Computed values

Crystal & Space group & Case & Theory & Remark & Lowest stable defect charge state [e] \\
\hline
ordered Hf$_{0.5}$Zr$_{0.5}$O$_{2}$ & Cmmm & point defect Cu$_\text{Zr}$ & DFT-HSE06 & this method missed its lab check & -3 \\